Task: estimate the DFT (r2SCAN) result for SrAs₃ (space group C2/m).
Answer: V/N 25.5 Å^3/atom